Computed values

Formula	Case	Method	Remark	Result
In + Bi system (two neutral atoms in free space)	head-on approach along the lowest potential curve found, at the stated c.m. energy	scalar-relativistic CCSD(T)	not checked against measurements	turning-point distance for a collision energy of 300 eV 1.041 Å
the aqueous oxidation of the Ge-Si bond of Ge(SiH3)2(OH)-SiH3 (a cluster model of SiGe) by H2O2	3 further explicit waters, etchant at 1 mol/L, multistep oxidation	ωB97M-V/C-PCM//B3LYP-D4	this method missed its lab check; ωB97M-V's barriers for Ge and SiGe are far above those from measured etch rates	overall free-energy barrier ΔG‡ (25 °C, largest climb from the reactants or any earlier minimum) 104.8 kJ/mol; log10 of the reaction rate per bond in 1/s from the Eyring equation at 25 °C with 1 M etchant -5.6